Calculated properties

K2Ga4O7 (C222_1) was studied in PBE0, where its volume equals 15 Å³/atom.
Within r²SCAN+rVV10, Ca4Al6O12S (I-43m) is found to have a volume of 16 Å³/atom.
La2Pd2Al (C2/c) was studied in DFT (r2SCAN), where its volume equals 23 Å³/atom.
Within r²SCAN+rVV10, KLiS (P4/nmm) is found to have a volume of 21 Å³/atom.
NiZnGa (P6_3/mmc) was studied in DFT (r2SCAN), where its volume equals 13 Å³/atom.
Within DFT (r2SCAN), Y3Ge3Si2 (Fdd2) is found to have a volume of 21 Å³/atom.
Within rev-vdW-DF2, Th2PtAs2 (P6_3/mmc) is found to have a volume of 24 Å³/atom.
BiSc3Te2 (Cmcm) was studied in r²SCAN+rVV10, where its volume equals 26 Å³/atom.